Simulation summary

## Cu Σ13(134) grain boundary with a vacancy at the loose site in a 2-fold supercell
LDA (CP2K, on a learned potential's structure) results
specific resistance γR: 0.1854 fΩ m²

## a Σ5(210) grain boundary in Cu with C in hole 1 and C in hole 2, in a 3-fold cell
r2SCAN (CP2K, on a learned potential's structure) results
specific resistance γR: 0.5423 fΩ m²

## (101̄3) grain boundary in Ru with interstitial S at site 1
LDA (SIESTA, on a learned potential's structure, single-ζ) results
specific resistance γR: 0.5775 fΩ m²

## Mo Σ9(114) grain boundary
LDA (SIESTA, on a learned potential's structure, single-ζ) results
specific resistance γR: 0.8016 fΩ m²